We ran r2SCAN meta-GGA on As substituting for Si at the metastable form of the coincidence interface of C54 TiSi2(001) with N-terminated wurtzite AlN(000-1) (substituting for Si 2.8 Å from the interface plane, one solute atom per 0.79 nm², matched at 4:9 surface cells, rotated by 0.1°, AlN strained by 2.5% and 1.9%, with a the shortest axis and c the longest) (remark: not checked against measurements; an idealized interface, with no sites tried inside the AlN; the clean interface may be only metastable) and found that its segregation energy relative to a substitutional site in bulk TiSi₂ (negative = favorable segregation) is -0.03 eV.

We ran r2SCAN meta-GGA on Ru substituting for Si at the coincidence interface of C54 TiSi2(001) with Si-terminated 3C-SiC(111) (substituting on the most compressed Si site, one solute atom per 0.59 nm², matched at 3:7 surface cells, rotated by 10.7°, SiC strained by 1.6% and 1%, with a the shortest axis and c the longest) (remark: not checked against measurements; an idealized interface, with no sites tried inside the SiC) and found that its segregation energy relative to a substitutional site in bulk TiSi₂ (negative = favorable segregation) is -1.87 eV.

When Mn substituting for Ti at the (131) twin boundary in C54 TiSi2 (substituting on the most open Ti site, one solute atom per 0.73 nm², with a the shortest axis and c the longest) is calculated with r2SCAN meta-GGA (remark: not checked against measurements), the segregation energy relative to a substitutional site in bulk TiSi₂ (negative = favorable segregation) is -0.17 eV.

We ran r2SCAN meta-GGA on Ta substituting for Ti at the coherent interface of C54 TiSi2(001) with O-terminated α-quartz SiO2(0001) (substituting for Ti 1.3 Å from the interface plane, one solute atom per 0.59 nm², matched at 1:1 surface cells, rotated by 0.1°, SiO2 strained by -2.9% and -3.4%, with a the shortest axis and c the longest) (remark: not checked against measurements; an idealized interface, with no sites tried inside the SiO2) and found that its segregation energy relative to a substitutional site in bulk TiSi₂ (negative = favorable segregation) is 0.55 eV.

We ran r2SCAN meta-GGA on Al substituting for Si at the coincidence interface of C54 TiSi2(001) with bcc Ta(110) (one solute atom per 1.18 nm², matched at 6:15 surface cells, rotated by 10.7°, Ta strained by 1.6% and 0.2%, with a the shortest axis and c the longest) (remark: not checked against measurements; an idealized interface, with no sites tried inside the Ta) and found that its energy of the solute at its most stable segregation site minus that on a substitutional site in bulk TiSi₂ is -0.68 eV.

When As substituting for Si at the coincidence interface of C54 TiSi2(001) with N-terminated TiN(111) (substituting for Si 2.2 Å from the interface plane, one solute atom per 1.38 nm², matched at 7:19 surface cells, rotated by 4.2°, TiN strained by -3.1% and -3.6%, with a the shortest axis and c the longest) is calculated with r2SCAN meta-GGA (remark: not checked against measurements; an idealized interface, with no sites tried inside the TiN; the solute relaxes over 1 Å off that site), the segregation energy relative to a substitutional site in bulk TiSi₂ (negative = favorable segregation) is 0.12 eV.

We ran r2SCAN+rVV10 on substitutional Al on a Si site at the C54 TiSi₂(001)/bilayer graphene coincidence interface (substituting on the most open Si site, one solute atom per 0.59 nm², matched at 1:4 surface cells, rotated by 0.1°, graphene strained by -2.8% and -3.4%, with a the shortest axis and c the longest) (remark: not checked against measurements; an idealized interface, with no sites tried inside the graphene) and found that its segregation energy relative to a substitutional site in bulk TiSi₂ (negative = favorable segregation) is -0.23 eV.